First-principles data

[DFT (r2SCAN)] Sc3HfAu4 (space group R-3m, No. 166): formation energy = -0.74 eV per atom
[DFT (r2SCAN)] Ir5ZnGa4 (space group P4/mmm, No. 123): formation energy = -0.44 eV per atom
[DFT (r2SCAN)] Ni4PdSe8 (space group C2/m, No. 12): formation energy = -0.32 eV per atom
[r²SCAN+rVV10] SbTeAt (space group P3m1): formation energy = -0.20 eV per atom
[DFT (r2SCAN)] W2FeRh9 (space group P4/mmm, No. 123): formation energy = -0.23 eV per atom
[DFT (r2SCAN)] CdSbAsO6 (space group P-31c, No. 163): formation energy = -1.46 eV per atom
[r²SCAN+rVV10] C16H19I3N2 (space group C2/m, No. 12): formation energy = -0.06 eV per atom
[DFT (r2SCAN)] ordered ScPt2In0.5Al0.5 (space group P-3m1, No. 164): formation energy = -1.10 eV per atom
[DFT (r2SCAN)] Sc2ZnB6 (space group Pbam, No. 55): formation energy = -0.58 eV per atom
[DFT (r2SCAN)] Ba2Eu(AsO4)2 (space group R-3m, No. 166): formation energy = -2.48 eV per atom
[DFT (r2SCAN)] Mo2Pd6Ag (space group P-6m2, No. 187): formation energy = -0.01 eV per atom
[r²SCAN+rVV10] K2Cd3Ge2S8 (space group C2, No. 5): formation energy = -0.84 eV per atom
[DFT (r2SCAN)] Nb2Fe (space group I4/mcm, No. 140): formation energy = 0.06 eV per atom
[r²SCAN+rVV10] InGaThBr6 (space group P-31c, No. 163): formation energy = -1.33 eV per atom
[r²SCAN+U] Mn2TeO6 (space group Pbcm, No. 57): formation energy = -1.67 eV per atom
[DFT (r2SCAN)] In12Ga6Ge (space group R-3, No. 148): formation energy = 0.10 eV per atom
[DFT (r2SCAN)] LaIr2Sn2 (space group P4/nmm, No. 129): formation energy = -0.68 eV per atom
[DFT (r2SCAN)] ScHf2AuN (space group P4/mmm, No. 123): formation energy = -1.14 eV per atom
[DFT (r2SCAN)] Fe3Ta2S8 (space group Pbam, No. 55): formation energy = -0.80 eV per atom
[DFT (r2SCAN)] VPt9Sn2 (space group P4/mmm, No. 123): formation energy = -0.43 eV per atom
[DFT (r2SCAN)] NaFeTiS3 (space group P2_1/m, No. 11): formation energy = -1.24 eV per atom
[DFT (r2SCAN)] K3Cu2MgF9 (space group P4/mmm): formation energy = -2.77 eV per atom
[r²SCAN+rVV10] ordered Cs0.5K0.5Cl (space group R-3m, No. 166): formation energy = -2.28 eV per atom
[DFT (r2SCAN)] Sc2Pt3Al9 (space group C2/c): formation energy = -0.87 eV per atom
[DFT (r2SCAN)] Y2NbRu5B2 (space group P4/mbm): formation energy = -0.51 eV per atom
[DFT (r2SCAN)] Y2ZrRu3 (space group Cmmm): formation energy = -0.45 eV per atom
[r²SCAN+U] CuFeV4O12 (space group C2, No. 5): formation energy = -2.08 eV per atom
[r²SCAN+rVV10] Ba4BiPBr2 (space group P2/m, No. 10): formation energy = -1.76 eV per atom
[r²SCAN+U] RbK2CrF8 (space group P2/m, No. 10): formation energy = -2.73 eV per atom
[r²SCAN+rVV10] C6H16Br6N4O4Re (space group P-1, No. 2): formation energy = -0.52 eV per atom
[r²SCAN+rVV10] FrCu2BrCl2 (space group P21/m): formation energy = -1.11 eV per atom
[r²SCAN+rVV10] C11H11N3O (space group P-1, No. 2): formation energy = -0.10 eV per atom